With PBEsol ΔSCF on r2SCAN+rVV10 geometries, we obtain for a surface Ru atom (bonded to 6 Al and 4 Ru, and to C and Ga of the adsorbate; 0.2 Å above the adsorbate-free surface's top heavy atom) beside reacted GaMe3 (split into CH3Ga (on Ru), CH3 (on Ru) and CH3 (on Al and Ru)) on bare RuAl (110) substrate (adsorbed at a surface density of 1.00 × 10¹⁴ per cm²) (remark: its lab check passed, but had no case like this; other products may be lower) a binding energy offset of the ruthenium 3d5/2 photoemission peak from the substrate's own peak of 0.30 eV.